First-principles data

Boltzmann equation in r²SCAN+rVV10 gives Ga2Te5 [#87] (temperature: 300) a BTE-calculated mean phonon thermal conductivity κph at 300 K using the r²SCAN functional of 3.13 W m-1 K-1, a smallest eigenvalue of the κL tensor at 300 K (r2SCAN-BTE) of 2.54 W m-1 K-1, a ratio of largest to smallest principal lattice thermal conductivity at 300 K from the phonon Boltzmann equation at the r²SCAN level of 1.69, a ⟨Γ/ω⟩ (phonon BTE, r2SCAN, 300 K) of 1.19 % and a proportion of κL due to wave-like phonon tunnelling at 300 K (Boltzmann equation, r2SCAN) of 1.50 %.
Boltzmann equation in r²SCAN gives CsSn2GeSb3 [#62] (temperature: 300) a BTE-calculated mean phonon thermal conductivity κph at 300 K using the r²SCAN functional of 0.83 W m-1 K-1, a smallest eigenvalue of the κL tensor at 300 K (r2SCAN-BTE) of 0.20 W m-1 K-1, a ratio of largest to smallest principal lattice thermal conductivity at 300 K from the phonon Boltzmann equation at the r²SCAN level of 9.25, a ⟨Γ/ω⟩ (phonon BTE, r2SCAN, 300 K) of 1.50 % and a proportion of κL due to wave-like phonon tunnelling at 300 K (Boltzmann equation, r2SCAN) of 7.02 %.
Boltzmann equation in r²SCAN gives In16O17 [#8] (temperature: 300) a BTE-calculated mean phonon thermal conductivity κph at 300 K using the r²SCAN functional of 2.43 W m-1 K-1, a smallest eigenvalue of the κL tensor at 300 K (r2SCAN-BTE) of 1.09 W m-1 K-1, a ratio of largest to smallest principal lattice thermal conductivity at 300 K from the phonon Boltzmann equation at the r²SCAN level of 2.98, a ⟨Γ/ω⟩ (phonon BTE, r2SCAN, 300 K) of 7.79 % and a proportion of κL due to wave-like phonon tunnelling at 300 K (Boltzmann equation, r2SCAN) of 33.57 %.
Boltzmann equation in r²SCAN+rVV10 gives CuSbTe2 [#62] (temperature: 300) a BTE-calculated mean phonon thermal conductivity κph at 300 K using the r²SCAN functional of 1.43 W m-1 K-1, a smallest eigenvalue of the κL tensor at 300 K (r2SCAN-BTE) of 0.81 W m-1 K-1, a ratio of largest to smallest principal lattice thermal conductivity at 300 K from the phonon Boltzmann equation at the r²SCAN level of 2.56, a ⟨Γ/ω⟩ (phonon BTE, r2SCAN, 300 K) of 2.74 % and a proportion of κL due to wave-like phonon tunnelling at 300 K (Boltzmann equation, r2SCAN) of 6.72 %. In the lab, CuSbTe2 (phase not stated) shows a thermal conductivity of 1.34 W/(m K).
Boltzmann equation in r²SCAN predicts that monoclinic GaAlO3 (temperature: 300, grain: 20) has a BTE-calculated mean phonon thermal conductivity κph at 300 K using the r²SCAN functional of 26.53 W m-1 K-1, a smallest eigenvalue of the κL tensor at 300 K (r2SCAN-BTE) of 19.73 W m-1 K-1, a ratio of largest to smallest principal lattice thermal conductivity at 300 K from the phonon Boltzmann equation at the r²SCAN level of 1.84, a ⟨Γ/ω⟩ (phonon BTE, r2SCAN, 300 K) of 0.92 %, a proportion of κL due to wave-like phonon tunnelling at 300 K (Boltzmann equation, r2SCAN) of 1.09 % and an average lattice thermal conductivity at 300 K for a grain size of 20 nm (r2SCAN) of 8.1 W m-1 K-1.
Boltzmann equation in r²SCAN gives Al3V8(BO3)11 [R32] (temperature: 300) (remark: without scattering by spins) a BTE-calculated mean phonon thermal conductivity κph at 300 K using the r²SCAN functional of 15.77 W m-1 K-1.
Boltzmann equation in r²SCAN predicts that ZnSi4C3N2 [I-4m2] (temperature: 300, grain: 20) has a BTE-calculated mean phonon thermal conductivity κph at 300 K using the r²SCAN functional of 98.22 W m-1 K-1, a smallest eigenvalue of the κL tensor at 300 K (r2SCAN-BTE) of 52.22 W m-1 K-1, a ratio of largest to smallest principal lattice thermal conductivity at 300 K from the phonon Boltzmann equation at the r²SCAN level of 2.32, a ⟨Γ/ω⟩ (phonon BTE, r2SCAN, 300 K) of 0.33 %, a proportion of κL due to wave-like phonon tunnelling at 300 K (Boltzmann equation, r2SCAN) of 0.17 % and an average lattice thermal conductivity at 300 K for a grain size of 20 nm (r2SCAN) of 16.0 W m-1 K-1.
Boltzmann equation in r²SCAN+rVV10 gives HfSe3 [P21/m] (temperature: 300) a BTE-calculated mean phonon thermal conductivity κph at 300 K using the r²SCAN functional of 4.61 W m-1 K-1, a κ_lat along the lowest-conductivity axis (T = 300 K, r2SCAN+rVV10) of 0.88 W m-1 K-1, a ratio of largest to smallest principal lattice thermal conductivity at 300 K from the phonon Boltzmann equation at the r²SCAN level of 9.63, a mean fractional phonon linewidth ⟨Γ/ω⟩ at T = 300 K from vdW-corrected r²SCAN of 2.1 % and a proportion of κL due to wave-like phonon tunnelling at 300 K (Boltzmann equation, r2SCAN) of 2.00 %.